compound & symmetry & case & functional & remark & ²⁵Mg quadrupolar coupling constant C$_{Q}$ [MHz] & EFG asymmetry parameter η & net spin within the atom's Voronoi cell [electrons] & PAW-sphere s spin population of the atom [electrons] & p contribution to the site's PAW-sphere spin magnetisation [electrons] & atomic d spin population ρ$_{d}$ (PAW sphere) [electrons] \\
\hline
MgO & Fm-3m & C on O's site, charge +2, spin 1, about C2v symmetry, nucleus: Mg with 5 O at 1.90 to 2.16 Å and 1 C at 2.10 Å, 2.1 Å from the atom with the most spin, mean of 2 alike & hybrid DFT (HSE06) & this charge is never the stable one & 9.28 & 0.29 & 0.041 & -0.001 & 0.005 & 0.008 \\